DFT results

crystal & space group & case & functional & remark & principal ⁷³Ge hyperfine value (smallest in size) [MHz] & principal ⁷³Ge hyperfine value (middle in size) [MHz] & principal ⁷³Ge hyperfine value (largest in size) [MHz] \\
\hline
rutile GeO2 & P42/mnm & vanadium (V, which isn't a vacancy) on Ge's site, charge -1, spin 1, about D2h symmetry, nucleus: Ge with 6 O at 1.84 to 1.93 Å, 2.87 Å from the atom with the most spin, mean of 2 alike & HSE & the isotropic part lacks core polarization & -13.0 & -13.0 & -13.5 \\
germanium & - & vacancy neighboring a substitutional In atom, at the measured lattice, charge 0, spin 1/2, about C2h symmetry, nucleus: Ge with 4 Ge at 2.45 to 2.49 Å, 2.49 Å from the atom with the most spin, mean of 2 alike & HSE & probably depends on the cell's size; sensitive to the k-mesh; rough, as it's sensitive to the k-mesh; the isotropic part lacks core polarization & -6.64 & -7.05 & -7.83 \\